Computed values

1. monoclinic hafnia, Hf-site La neighboring the Cu interstitial, M_tot = 0 μ_B at q = +2, M_tot = 1 μ_B at q = +1, metastable state at q = +1: r2SCAN + one-dimensional multiphonon theory with HSE06 coupling (remark: the host also self-traps holes; such values missed their lab check badly, and real capture can be far faster) direct multiphonon-emission cross section for valence-band hole capture at 300 K, q = +1 1.5e-17 cm²